First-principles data

DFT-r2SCAN gives Ga$_{8}$Ge (space group Fmmm) a per-atom electron population of the occupied Ga(4s) states of 1.2, an occupied Ga 4s band center relative to the Fermi level of -5.49 eV, a per-atom electron population of the occupied Ga(4p) states of 1.8, an occupied Ga 4p band center relative to the Fermi level of -4.19 eV, a per-atom electron population of the occupied Ge(4s) states of 1.5 and an occupied Ge 4s band center relative to the Fermi level of -7.78 eV. DFT-r2SCAN gives La$_{3}$AgZn (space group Cmcm) a per-atom electron population of the occupied La(5d) states of 2.4, an occupied La 5d band center relative to the Fermi level of -1.31 eV, a per-atom electron population of the occupied La(4f) states of 0.1, an occupied La 4f band center relative to the Fermi level of -0.98 eV, a per-atom electron population of the occupied Ag(4d) states of 9.7 and an occupied Ag 4d band center relative to the Fermi level of -5.05 eV. r2SCAN+rVV10 predicts that Re$_{2}$PCl$_{13}$ (space group P2$_{1}$/m) has a per-atom electron population of the occupied Re(5d) states of 5.0, a barycentre of the filled part of the Re 5d band referenced to the valence band edge E$_{v}$ of -3.32 eV, a per-atom electron population of the occupied P(3p) states of 1.6, a barycentre of the filled part of the P 3p band referenced to the valence band edge E$_{v}$ of -7.82 eV, a per-atom electron population of the occupied Cl(3p) states of 5.2 and a barycentre of the filled part of the Cl 3p band referenced to the valence band edge E$_{v}$ of -3.43 eV. DFT-r2SCAN gives Ba2RhO4 (space group I4/mmm) a per-atom electron population of the occupied Ba(5p) states of 5.9, an occupied Ba 5p band center relative to the Fermi level of -11.44 eV, a per-atom electron population of the occupied Rh(4d) states of 7.0, an occupied Rh 4d band center relative to the Fermi level of -3.55 eV, a per-atom electron population of the occupied O(2p) states of 5.1 and an occupied O 2p band center relative to the Fermi level of -2.86 eV.